First-principles data

Formula	Space group	Case	Method	Remark	Midgap formation energy [eV]	Energetically most favorable charge state, Fermi level halfway between VBM and CBM [e]
cristobalite-like germanium diselenide	I-42d	Y_Ge center, with the pure elements as reservoirs	rev-vdW-DF2 with HSE06 band edges	not converged with the cell's size; not checked against measurements	-2.43	-1